1. hafnium zirconium nitride (Hf$_{2}$ZrN$_{2}$) [R$\bar{3}$m, rhombohedral]: r²SCAN (remark: metallic, and in good metals electrons carry most of the heat) κ$_{e}$ (Wiedemann–Franz, 300 K) 22 W m-1 K-1, Pugh's ductility index (B/G) 1.51, longitudinal acoustic velocity 6.02 km/s, transverse wave speed c$_{T}$ 3.57 km/s, average elastic wave velocity v$_{m}$ 3.95 km/s, Debye temp. 487 K, theoretical minimum κ$_{L}$ 1.3 W m-1 K-1
2. ruthenium sulfide (RuS) [P4/nmm, tetragonal]: r2SCAN+rVV10 absolute value of eQV_zz/h at the sulfur nucleus 10.8 MHz, highest nuclear quadrupole resonance frequency of sulfur 5.39 MHz
3. Ti5Nb2O14 [Cmmm]: r2SCAN+U net magnetic moment μ 0.05 Bohr magnetons per atom
4. Ca2V2O7 [P-1]: r²SCAN compression modulus 76 GPa
5. scandium tantalum carbide (ScTa$_{2}$C$_{3}$) [Immm, orthorhombic]: r²SCAN absorption cross section per unit volume of a small sphere in water from 400 to 700 nm 12 μm²/μm³, absorption cross section per unit volume of a small sphere in water from 700 to 1350 nm 12 μm²/μm³
6. Mn$_{5}$Pd$_{6}$Au intermetallic [Immm, orthorhombic]: r²SCAN N_3d(E$_{F}$) of Mn in states/(eV·Mn atom) 0.12, N_4d(E$_{F}$) of Pd in states/(eV·Pd atom) 0.057, N_5d(E$_{F}$) of Au in states/(eV·Au atom) 0.054
7. RbLi2H3 [I4/mmm]: HSE calculated smallest direct gap 4.88 eV, calculated band gap in the presence of spin-orbit coupling 3.76 eV
8. Ba3Ti2TaO9 [P-3m1]: r2SCAN+U O 2p orbital occupancy per atom 5.0, band center ε_2p − E$_{F}$ of occupied O states -4.96 eV
9. lanthanum gold scandium telluride (La$_{2}$AuScTe$_{5}$) [Cmc2$_{1}$, orthorhombic]: r2SCAN+rVV10 hydrostatic pressure coefficient of the energy gap -33.7 meV/GPa, calculated band gap volume deformation potential 1.90 eV, calculated rate of change of the minimum vertical gap with the natural logarithm of volume 1.90 eV, K 56.5 GPa
10. samarium manganese silicide (SmMnSi) [P4/nmm, tetragonal]: r²SCAN imaginary part of the interband dielectric function at 3 eV 11, imaginary part of the interband dielectric function at 5 eV 9.9
11. copper manganese vanadium oxide (CuMnV$_{4}$O$_{12}$) [C2, monoclinic]: r2SCAN+U energy above the convex hull 14 meV/atom, density ρ 3.53 g cm⁻³
12. ScNb$_{4}$Ru$_{5}$ intermetallic [P4/mmm, tetragonal]: r²SCAN average Sc Bader charge 1.52 e, average Nb Bader charge 1.16 e, average Ru Bader charge -1.23 e